Computed values

r2SCAN+rVV10 run on layered hexagonal ZnO co-doped with 8.33 cat% Na and 8.33 cat% Al, held flat, zero pressure, one Zn40Na4Al4O48 SQS finished: effective coordination number of O = 4.3, d_mean(O), bond length = 2.010 Å